Simulation summary

Compound & Space group & Case & Method & Remark & Calculated E$_g$ [eV] & experiment \\
\hline
LiO$_2$Br & Cmcm & - & DD-RSH-CAM & - & 4.72 & - \\
Co$_2$SiGe & P2$_1$ & - & HISS & - & 0.00 & - \\
pyrite-type PtP2 & Pa-3 & - & HSEsol & - & 1.66 & - \\
AgPt$_6$Sc & P4/mmm & -0.8% biaxial strain in the (001) plane & HSE06 & - & 0.00 & - \\
GaIn$_4$PAs$_4$ & Imm2 & - & TPSS & - & 0.00 & - \\
Al$_4$InAs$_4$Sb & R3m & -1% biaxial strain in the (0001) plane & HSE06 & - & 1.34 & - \\
CeRhNiSnSb & P4/nmm & - & r²SCAN & doubtful: the cell isn't fully relaxed & 0.00 & - \\
InBa$_2$Te$_4$ & P2$_1$/m & +3% biaxial strain in the (001) plane & optPBE-vdW & - & 0.00 & - \\
In$_3$Y$_2$LaSe$_6$ & C2/c & - & HSE06 & - & 1.45 & - \\
Ni12MgSi3 & P4/mmm & - & WC & - & 0.00 & - \\
GaMo$_2$C & R$\bar{3}$m & - & r2SCAN+SOC & - & 0.00 & GaMo2C (MAX phase, P63/mmc): band gap 0 eV (a metal, no gap) \\
Al$_5$Ni$_3$PtCo & I4mm & -1.5% biaxial strain in the (001) plane & r²SCAN & - & 0.00 & - \\